Calculated properties

Within r2SCAN meta-GGA, a neutral vacancy on the In sublattice in LaAu$_{4}$In$_{2}$ (#139) is found to have a change of the net moment by a vacancy of 0.00 μB. Within r2SCAN meta-GGA, a neutral vacancy on the O sublattice in AlIr$_{2}$O$_{6}$ (#136) is found to have a change of the net moment by a vacancy of 0.00 μB. Within r2SCAN+rVV10, a neutral vacancy on the Se sublattice in Mg$_{2}$CdZn$_{2}$Se$_{5}$ (#44) is found to have a change of the net moment by a vacancy of 0.00 μB. A neutral vacancy on the N sublattice in calcium magnesium nitride (#164) was studied in r2SCAN meta-GGA, where its change of the net moment by a vacancy equals 1 μB. A neutral vacancy on the Si sublattice in beta-NaFeO2-type magnesium silicon nitride was studied in r2SCAN meta-GGA, where its change of the net moment by a vacancy equals 0.00 μB. Within r2SCAN meta-GGA, a neutral vacancy on the C sublattice in HfTaC$_{2}$ (#166) is found to have a change of the net moment by a vacancy of 0.00 μB. A neutral vacancy on the Al sublattice in orthorhombic perovskite scandium orthoaluminate was studied in r2SCAN meta-GGA, where its change of the net moment by a vacancy equals 1 μB. A neutral vacancy on the N sublattice in ZrTi$_{4}$TaN$_{8}$ (#38) was studied in r2SCAN meta-GGA, where its change of the net moment by a vacancy equals 0.00 μB. Within r2SCAN meta-GGA, a neutral vacancy on the O sublattice in BiMn$_{2}$O$_{6}$ (#162) is found to have a change of the net moment by a vacancy of 0.87 μB. A neutral vacancy on the N sublattice in Mg$_{2}$VN$_{3}$ (#36) was studied in r2SCAN meta-GGA, where its change of the net moment by a vacancy equals 1 μB. Within r2SCAN meta-GGA, a neutral C vacancy in Nb3C2 (Fddd) is found to have a change of the net moment by a vacancy of 0.00 μB. A neutral N vacancy in ZrNbN2 (P63/mmc) was studied in r2SCAN meta-GGA, where its change of the net moment by a vacancy equals 0.00 μB. Within r2SCAN+rVV10, a neutral vacancy on the Se sublattice in Hg$_{3}$BeSe$_{4}$ (#121) is found to have a change of the net moment by a vacancy of 0.00 μB. A neutral Cu vacancy in CuIn3Sb2Te2 (P-4m2) was studied in r2SCAN+rVV10, where its change of the net moment by a vacancy equals 0.00 μB. A neutral Te monovacancy in Rb2HgSnTe4 (I-42m) was studied in r2SCAN+rVV10, where its change of the net moment by a vacancy equals 0.00 μB. A neutral vacancy on the Si sublattice in CdZnSi$_{2}$As$_{4}$ (#82) was studied in r2SCAN meta-GGA, where its change of the net moment by a vacancy equals 0.00 μB. Within r2SCAN meta-GGA, a neutral Cu vacancy in Cu2GaSe2S (Cc) is found to have a change of the net moment by a vacancy of 0.00 μB. Within r2SCAN meta-GGA, a neutral N vacancy in NaSr4B3N6 (Im-3m) (remark: unsure) is found to have a change of the net moment by a vacancy of 0.00 μB. A neutral vacancy on the Ni sublattice in SrNiP (#187) was studied in r2SCAN meta-GGA, where its change of the net moment by a vacancy equals 0.00 μB. A neutral S vacancy in HgGeS (Pmmn) was studied in r2SCAN+rVV10, where its change of the net moment by a vacancy equals 0.00 μB. A neutral Br monovacancy in Sr2AsBr (R-3m) was studied in r2SCANh, where its change of the net moment by a vacancy equals 1 μB. A neutral vacancy on the O sublattice in Ba$_{2}$Sc$_{2}$O$_{5}$ (#46) was studied in r2SCAN meta-GGA, where its change of the net moment by a vacancy equals 0.00 μB. Within HSE06+D3, a neutral vacancy on the S sublattice in Bi$_{4}$GeS$_{7}$ (#164) is found to have a change of the net moment by a vacancy of 0.00 μB. A neutral N vacancy in Ti6ON5 (C2/m) was studied in r2SCAN meta-GGA, where its change of the net moment by a vacancy equals 0.00 μB. A neutral vacancy on the O sublattice in Cu$_{2}$IrO$_{5}$ (#15) was studied in r2SCAN meta-GGA, where its change of the net moment by a vacancy equals 0.22 μB. A neutral vacancy on the In sublattice in ScIn$_{3}$S$_{6}$ (#141) was studied in r2SCAN+rVV10, where its change of the net moment by a vacancy equals 0.99 μB. A neutral vacancy on the C sublattice in UHfZr$_{2}$C$_{4}$ (#160) was studied in r2SCAN meta-GGA, where its change of the net moment by a vacancy equals 1.37 μB. A neutral vacancy on the In sublattice in InAlTe$_{2}$ (#140) was studied in r2SCAN+rVV10, where its change of the net moment by a vacancy equals 0.00 μB. Within r2SCAN meta-GGA, a neutral vacancy on the O sublattice in Bi$_{2}$NiO$_{6}$ (#136) is found to have a change of the net moment by a vacancy of 0.59 μB. Within r2SCAN+rVV10, a neutral vacancy on the Ag sublattice in Ag$_{2}$InGaSe$_{4}$ (#82) is found to have a change of the net moment by a vacancy of 0.00 μB. Within r2SCAN+rVV10, a neutral Te vacancy in K2ZnGeTe4 (I-42m) is found to have a change of the net moment by a vacancy of 0.00 μB. Within r2SCAN+rVV10, a neutral vacancy on the S sublattice in 1T-zirconium disulphide is found to have a change of the net moment by a vacancy of 0.00 μB.